Calculated properties

[DFT-r2SCAN] monoclinic CaYSc2Se4 (calcium yttrium scandium selenide) [P2/m, no. 10]: unscreened intraband plasma energy = 4.40 eV, lowest bare plasma energy over all polarisations = 4.18 eV, first (lowest) plasmon energy = 2.24 eV, width Δ(ħω) of the transparency band above the plasmon = 0.00 eV, plasmonic figure of merit −ε′/ε″ at 633 nm = 0.77, absorptance averaged over the solar spectrum in the opaque limit = 46 %
[DFT-r2SCAN] trigonal SrPdAsO6 [P312, no. 149]: unscreened intraband plasma energy = 0.61 eV, lowest bare plasma energy over all polarisations = 0.48 eV, first (lowest) plasmon energy = 1.10 eV, width Δ(ħω) of the transparency band above the plasmon = 0.00 eV, absorptance averaged over the solar spectrum in the opaque limit = 81 %, fraction of daylight transmitted by a 10-nm-thick film = 88 %
[DFT-r2SCAN] NbAs [P63/mmc]: unscreened intraband plasma energy = 3.07 eV, first (lowest) plasmon energy = 20.84 eV, plasmonic figure of merit −ε′/ε″ at 633 nm = 0.09, absorptance averaged over the solar spectrum in the opaque limit = 42 %, fraction of daylight transmitted by a 10-nm-thick film = 24 %, hyperbolic bandwidth = 0.00 eV
[r2SCAN+rVV10] monoclinic La4RhPtTe2 (lanthanum rhodium platinum telluride) [P2/m, no. 10]: unscreened intraband plasma energy = 2.89 eV, lowest bare plasma energy over all polarisations = 2.75 eV, first (lowest) plasmon energy = 12.90 eV, absorptance averaged over the solar spectrum in the opaque limit = 61 %, fraction of daylight transmitted by a 10-nm-thick film = 47 %, hyperbolic bandwidth = 0.00 eV
[DFT-r2SCAN] tetragonal La-Cu-Ga-Al compound La5Cu2Ga3Al15 [I4mm, no. 107]: unscreened intraband plasma energy = 2.53 eV, lowest bare plasma energy over all polarisations = 2.26 eV, first (lowest) plasmon energy = 13.63 eV, plasmonic figure of merit −ε′/ε″ at 633 nm = 0.22, absorptance averaged over the solar spectrum in the opaque limit = 37 %, fraction of daylight transmitted by a 10-nm-thick film = 19 %
[DFT-r2SCAN] monoclinic Sc2Mo3Si4 (scandium molybdenum silicide) [P21/c, no. 14]: unscreened intraband plasma energy = 1.57 eV, lowest bare plasma energy over all polarisations = 1.47 eV, first (lowest) plasmon energy = 19.53 eV, absorptance averaged over the solar spectrum in the opaque limit = 46 %, fraction of daylight transmitted by a 10-nm-thick film = 23 %, hyperbolic bandwidth = 0.00 eV
[DFT-r2SCAN] SrZn3In9 [C2/m]: unscreened intraband plasma energy = 5.71 eV, lowest bare plasma energy over all polarisations = 5.50 eV, first (lowest) plasmon energy = 11.06 eV, plasmonic figure of merit −ε′/ε″ at 633 nm = 1.4, absorptance averaged over the solar spectrum in the opaque limit = 17 %, fraction of daylight transmitted by a 10-nm-thick film = 13 %
[DFT-r2SCAN] orthorhombic Rh-Zn compound RhZn3 [Pmmn, no. 59]: unscreened intraband plasma energy = 5.61 eV, lowest bare plasma energy over all polarisations = 4.62 eV, first (lowest) plasmon energy = 14.42 eV, plasmonic figure of merit −ε′/ε″ at 633 nm = 0.17, absorptance averaged over the solar spectrum in the opaque limit = 38 %, fraction of daylight transmitted by a 10-nm-thick film = 27 %
[DFT-r2SCAN] rhombohedral Ba-Ag compound Ba4Ag3 [R-3m, no. 166]: unscreened intraband plasma energy = 2.82 eV, first (lowest) plasmon energy = 2.02 eV, width Δ(ħω) of the transparency band above the plasmon = 0.00 eV, plasmonic figure of merit −ε′/ε″ at 633 nm = 0.36, absorptance averaged over the solar spectrum in the opaque limit = 47 %, fraction of daylight transmitted by a 10-nm-thick film = 56 %
[DFT-r2SCAN] monoclinic La-Mg-Ni compound La4Mg3Ni2 [P2/m, no. 10]: unscreened intraband plasma energy = 2.76 eV, lowest bare plasma energy over all polarisations = 2.61 eV, first (lowest) plasmon energy = 11.25 eV, plasmonic figure of merit −ε′/ε″ at 633 nm = 0.28, absorptance averaged over the solar spectrum in the opaque limit = 39 %, fraction of daylight transmitted by a 10-nm-thick film = 27 %
[DFT-r2SCAN] orthorhombic Ti-Ir-Sn compound TiIrSn [Pnma, no. 62]: unscreened intraband plasma energy = 2.77 eV, lowest bare plasma energy over all polarisations = 2.70 eV, first (lowest) plasmon energy = 16.77 eV, absorptance averaged over the solar spectrum in the opaque limit = 47 %, fraction of daylight transmitted by a 10-nm-thick film = 18 %, hyperbolic bandwidth = 0.00 eV
[DFT-r2SCAN] orthorhombic Mg-Pt-Au compound Mg5PtAu2 [Pbam, no. 55]: unscreened intraband plasma energy = 6.25 eV, lowest bare plasma energy over all polarisations = 5.98 eV, first (lowest) plasmon energy = 9.23 eV, plasmonic figure of merit −ε′/ε″ at 633 nm = 1.7, absorptance averaged over the solar spectrum in the opaque limit = 19 %, fraction of daylight transmitted by a 10-nm-thick film = 30 %